Computed values

At the HSE06-D3//r2SCAN+rVV10 level, B(OEt)3 adsorbed on hydroxylated α-Al2O3(0001), with 15.3 bridging OH per nm² (coverage 0.73 per nm², intact) (remark: not checked against measurements) shows an adsorption energy (negative if bound) of -1.05 eV.